Simulation summary

According to r2SCAN on HSE06 geometries, Al on Ge's site next to Si on Ge's site in rutile GeO2 in P42/mnm (charge 0, spin 1/2, about Cs symmetry, nucleus: Si with 6 O at 1.75 to 1.94 Å, part of the defect, 1.94 Å from the atom with the most spin) (remark: the isotropic part lacks core polarization) has a ²⁹Si isotropic hyperfine coupling constant of 14.4 MHz and an A_dip(²⁹Si) (A∥ = A_iso + 2A_dip) of -0.07 MHz.